Calculated properties

- SnGeSi8C10 [Pm]: SCAN (remark: doubtful: it includes the strain energy of another functional's geometry) enthalpy of mixing ΔH_mix from the R3m end members SnSi4C5 and GeSi4C5 1.081 meV atom⁻¹